formula	symmetry	case	functional	remark	result
CaAg3In	I4mm	(100) surface, 4.1 Å film	HSE06	doubtful: it includes the strain energy of another functional's geometry	surface energy σ 0.68 J/m2
HgZn2S2Te	P3m1, No. 156	-	SG4	-	calculated gap between the highest occupied and lowest unoccupied levels 0.000 eV
Sr4Pt2Cd6Al5Ga3	Fmm2, No. 42	-	vdW-DF	doubtful: it includes the strain energy of another functional's geometry	Sr2PtCd3Ga4–Sr2PtCd3Al4 mixing energy (P-4m2 endmembers as reference) -6.865 meV per atom
CaBi2ZrO6	R3, No. 146	Ca_i⁰ defect, 30-atom simulation cell	DD-r2SCANH+SOC	-	calculated largest energy gap near the Fermi level 2.568 eV; calculated gap between the highest occupied and lowest unoccupied levels 2.568 eV
Sc8Se6TeS5	P2/m, No. 10	-	HSE06+D3	-	Sc4Se3Te3–Sc4Se3S3 mixing energy (R-3m endmembers as reference) 18.19 meV per atom
CsZnInP2(010) slab	C2/m, No. 12	4.2 Å thin film	r2SCAN	-	calculated band gap 1.69 eV
K2Na2SeTe	P4mm, No. 99	Rb_Na defect, 1 in every 8 substituted	PET-MAD-S 1.6 (machine-learned potential)	-	substitution energy 0.76 eV
Hg4TeSO8	P2, No. 3	-	HSE06@PBE	-	calculated band gap 2.10 eV
Zn4STe3	Amm2, No. 38	Te_i⁰ defect, 32-atom simulation cell	GW (G0W0@PBEsol)	-	calculated largest energy gap near the Fermi level 1.619 eV; calculated gap between the highest occupied and lowest unoccupied levels 1.619 eV
Ir3Ni(110) slab	P4/mmm, No. 123	5.7 Å thin film	HSE06	doubtful: it includes the strain energy of another functional's geometry	surface energy σ 3.23 J/m2
chalcopyrite CuBSe2(110) slab	I-42d, No. 122	5.6 Å thin film	r2SCAN+D3(BJ)-ATM	-	E_vac − E_VBM 5.52 eV
Os7Ru2As6	R3, No. 146	-	PBEsol	-	electronic density of states near the Fermi level (within about 0.4 eV) 0.706 states/eV per atom; Ru3As2–Os3As2 mixing energy (P-3m1 endmembers as reference) 0.988 meV per atom